Within DFT (PBEsol), trigonal NbW2C3 [P3m1, no. 156] (ordered P3m1 structure with 17% unlike-atom pairs) is found to have a V/N of 12.8 Å^3/atom.